Crystal, Symmetry, Case, Method, Remark, Surface energy [J/m^2]
CuAlSi2As4, P-42c, (102) surface, r2SCAN meta-GGA, may be polar, 0.81
RuSi₇ (ruthenium silicide), "R-3, #148", (02-21) slab, r2SCAN meta-GGA, -, 1.16
YTaIr₂Sb₂ (yttrium tantalum iridium antimonide), "I-42d, #122", (0 0 1) slab, r2SCAN meta-GGA, -, 1.79
BaMg2Bi2, P-3m1, (11-22) surface, r2SCAN meta-GGA, -, 0.55
SrZnBiH (strontium zinc bismuth hydride), "P3m1, #156", (11-20) slab, r2SCAN meta-GGA, -, 0.58
ordered Mg₀.₅Zn₀.₅Se₂, "P2₁/c, #14", (0 0 1) slab, r2SCAN+rVV10, -, 0.46
Sc3MgN, Pm-3m, (310) surface, r2SCAN meta-GGA, -, 1.55
ZrTaB4, Immm, (101) surface, r2SCAN meta-GGA, -, 2.72
La3Ti2Ge2Si2N11, Pba2, (010) surface, r2SCAN meta-GGA, -, 1.98
TiRhPt6BeSi, I4mm, (001) surface, r2SCAN meta-GGA, -, 1.78
O₁₆Pb₂Te₇, "C2, #5", (1 1 0) slab, r2SCAN meta-GGA, -, 0.20
CaCo₂O₄ (calcium cobalt oxide), "P2₁/m, #11", "(1 2 -2) slab, treated as non-magnetic", r2SCAN+rVV10, -, 1.59